Simulation summary

We ran r2SCAN+U+rVV10 on V2AtBr5 (space group No. 5) and found that its largest spin moment within a sphere is 1.82 μB.
When D024 HfPt3 (space group P63/mmc) is calculated with r2SCAN meta-GGA, the interband ε2 (0.5 eV) is 12, the interband ε2 (0.75 eV) is 18, the interband ε2 (1 eV) is 22, the interband ε2 (1.25 eV) is 24, the interband ε2 (1.5 eV) is 29 and the interband ε2 (2 eV) is 30.
When Ba3Np2N6 (space group I4/mmm) is calculated with r2SCAN meta-GGA, the net spin moment (with spin-orbit coupling) is 0.31 μB per formula unit.
When GdYO2Br2 (space group No. 99) is calculated with r2SCAN+rVV10, the field gradient Vzz (O) is 0.86 ×10²¹ V/m², the field gradient's asymmetry (O) is 0.30, the quadrupole coupling size (O) is 0.535 MHz and the highest NQR line (O) is 0.158 MHz.
We ran r2SCAN meta-GGA on WPt6In (space group No. 123) and found that its resistivity times mean free path along worst axis is 28.3 ×10⁻¹⁶ Ω m² and its spin polarisation of current is 43 %.
We ran r2SCAN meta-GGA on Li3TlIn2O6 (space group No. 12) and found that its distance to the next valence band is 0.00 eV.
When Cs2ScU3O12 (space group No. 166) is calculated with r2SCAN meta-GGA, the electrons per atom (filled shells, Cs 5p) is 5.9, the band centre from the Fermi level (filled shells, Cs 5p) is -6.72 eV, the electrons per atom (filled shells, Sc 3d) is 1.1, the band centre from the Fermi level (filled shells, Sc 3d) is -2.79 eV, the electrons per atom (filled shells, U 6d) is 1.7 and the band centre from the Fermi level (filled shells, U 6d) is -3.13 eV.
We ran r2SCAN meta-GGA on La3Ir4Si4 (space group Immm) and found that its interband ε2 (0.5 eV) is 45, its interband ε2 (0.75 eV) is 37, its interband ε2 (1 eV) is 44, its interband ε2 (1.25 eV) is 28, its interband ε2 (1.5 eV) is 19 and its interband ε2 (2 eV) is 15.